DFT results

crystal, symmetry, system, theory, isotropic ¹⁴N hyperfine coupling a [MHz], axial ¹⁴N hyperfine coupling b (A∥ = a + 2b) [MHz], quadrupole coupling eQVzz/h of ¹⁴N [MHz], net spin on the atom (in its Voronoi cell) [electrons]
β-Si3N4, P63/m, "Zn on Si's site, charge -1, spin 1/2, about Cs symmetry, nucleus: N with 2 Si at 1.74 Å and 1 Zn at 1.99 Å, with the most spin", DD-PBE0 on HSE06 geometries, 26.0, 36.3, 4.56, 0.744